Calculated properties

Calculations on Cu at the Rh position (Cu(Rh)) (site 1 of 2) in Al16Rh7Ti6 (Fm-3m) (sublattice concentration 1/7) with BEEF-vdW yield a substitutional energy of 1.46 eV.

With WC, we obtain for Li at the Ta position (Li(Ta)) in cubic potassium tantalate (sublattice concentration 1/8) (remark: doubtful: it includes the strain energy of another functional's geometry) a substitutional energy of 12.55 eV.